DFT results

Compound	Symmetry	Case	Functional	Net spin moment of the cell [μB]	Largest spin moment on one atom [μB]
Al₅P₄Sb	I4̄, tetragonal	neutral missing Sb atom (v_Sb), 40 atoms per supercell	PBEsol	1	0.058
VNICl₃	-	Cl-site S (S_Cl) (site 3 of 3) in a sheet, 5.56% S doping	optPBE-vdW	1	0.339